- Nb2WMoSe8 (space group Pmm2), -0.5% biaxial strain in the (010) plane: r2SCAN+D3(BJ) density of states within about 0.4 eV of the Fermi level 0.472 states/eV per atom
- Ti2Te3 (space group P-31c), uniaxial strain ∥ [0001]: +1.6%, transverse dimensions constant: DFT (LDA) density of states within about 0.4 eV of the Fermi level 0.857 states/eV per atom
- TaMn2 (space group P63/mmc), -1.6% biaxial strain in the (0001) plane: DFT (LDA) density of states within about 0.4 eV of the Fermi level 1.388 states/eV per atom
- MoW2VSi8 (space group P2/m), (010) biaxial strain, ε_∥ = +2%, ε_⊥ = 0: WC density of states within about 0.4 eV of the Fermi level 0.259 states/eV per atom
- L12 Pt3Ni (space group Pm-3m): DFT (r2SCAN) density of states within about 0.4 eV of the Fermi level 1.193 states/eV per atom, largest spin moment on one atom 1.100 μB
- PbSnAg5O6 (space group P312), uniaxial [11-20] strain of -1.5%: RPBE density of states within about 0.4 eV of the Fermi level 0.124 states/eV per atom
- Mo3W2TaC6 (space group P3m1): revTPSS density of states within about 0.4 eV of the Fermi level 0.282 states/eV per atom
- FeSb3 (space group Im-3): revPBE density of states within about 0.4 eV of the Fermi level 0.709 states/eV per atom, spin polarisation near the Fermi level -74.95 %, largest spin moment on one atom 1.059 μB
- Al2Nb3Ti3C4 (space group P3m1), uniaxial [11-20] strain of +1%: DFT-PBEsol density of states within about 0.4 eV of the Fermi level 0.325 states/eV per atom, energy relative to the unstrained cell 1.096 meV/atom, uniaxial stress, positive in tension 3.009 GPa
- NaFeO2 (space group R-3m), spins alternating (11-20) planes: WC (remark: doubtful) density of states within about 0.4 eV of the Fermi level 0.651 states/eV per atom
- Sc2PtCdZn2 (space group Amm2), +2.4% shear strain between [100] and [010]: DFT-PBEsol density of states within about 0.4 eV of the Fermi level 0.745 states/eV per atom, energy relative to the unstrained cell 1.507 meV/atom, shear stress 1.209 GPa
- PtCoFe2 (space group Pmm2), (001) biaxial strain, ε_∥ = +1.6%, ε_⊥ = 0: PBE+rVV10L density of states within about 0.4 eV of the Fermi level 0.727 states/eV per atom, spin polarisation near the Fermi level -54.92 %, largest spin moment on one atom 2.912 μB
- AlB5N4Sb2 (space group P3m1): vdW-DF-cx density of states within about 0.4 eV of the Fermi level 0.372 states/eV per atom
- VTiO4 (space group P-421m), uniaxial [110] strain of -1%: DFT-PBEsol density of states within about 0.4 eV of the Fermi level 0.391 states/eV per atom, spin polarisation near the Fermi level 81.38 %, largest spin moment on one atom 0.744 μB, energy relative to the unstrained cell 1.270 meV/atom, uniaxial stress, positive in tension -4.212 GPa
- Ti2CN (space group Cmmm): DFT (LDA) density of states within about 0.4 eV of the Fermi level 0.323 states/eV per atom
- Mo2WNbS8 (space group Imm2): DFT (r2SCAN) (remark: doubtful) density of states within about 0.4 eV of the Fermi level 0.219 states/eV per atom
- Rh3Te8 (space group R-3), -2.25% uniaxial strain along [1-100]: DFT (r2SCAN) density of states within about 0.4 eV of the Fermi level 0.295 states/eV per atom
- Al10MoW (space group P312): revPBE+SOC density of states within about 0.4 eV of the Fermi level 0.193 states/eV per atom
- Mo5TaN6 (space group C2/m), (001) plane strained biaxially by +3%: DFT-PBE density of states within about 0.4 eV of the Fermi level 0.428 states/eV per atom
- Pb7SiC8 (space group P3m1): rSCAN density of states within about 0.4 eV of the Fermi level 0.202 states/eV per atom
- Sn6CuAu5 (space group P-3m1), (0001) plane strained biaxially by +1.6%: PBE+D3 density of states within about 0.4 eV of the Fermi level 0.346 states/eV per atom
- Ga10MoNb (space group R-3), lattice fixed to that of NbMoAl10: DFT-PBE density of states within about 0.4 eV of the Fermi level 0.241 states/eV per atom
- AlB5P6 (space group Amm2): TPSS density of states within about 0.4 eV of the Fermi level 0.058 states/eV per atom
- WTa3C2 (space group P-3m1), P-3m1-ordered, unlike-pair fraction 25%: TPSS density of states within about 0.4 eV of the Fermi level 0.307 states/eV per atom
- Ti2Mo2SeTe7 (space group P3m1), -2.4% biaxial strain in the (0001) plane, other dimensions held: optB86b-vdW density of states within about 0.4 eV of the Fermi level 0.540 states/eV per atom
- AlGaNi8Y2 (space group Cmmm): DFT (LDA) density of states within about 0.4 eV of the Fermi level 0.656 states/eV per atom
- NbTiCrN3 (space group P-3m1): LAK density of states within about 0.4 eV of the Fermi level 0.370 states/eV per atom, spin polarisation near the Fermi level -6.28 %, largest spin moment on one atom 2.569 μB
- Al8Ni4Co3Rh (space group P4/mmm): DFT-PBE density of states within about 0.4 eV of the Fermi level 0.506 states/eV per atom
- SnIn6AlZr10 (space group P-31m): DFT (LDA) density of states within about 0.4 eV of the Fermi level 0.998 states/eV per atom
- RuIr2NbO8 (space group Imm2): LAK density of states within about 0.4 eV of the Fermi level 0.380 states/eV per atom
- NbTaN2 (space group P3m1), under 20 GPa pressure: DFT (LDA) density of states within about 0.4 eV of the Fermi level 0.298 states/eV per atom
- NiCo3Si8 (space group C2/m), (001) plane strained biaxially by -1%: DFT-PBE density of states within about 0.4 eV of the Fermi level 0.278 states/eV per atom, energy relative to the unstrained cell 2.033 meV/atom, mean in-plane stress, positive in tension -2.443 GPa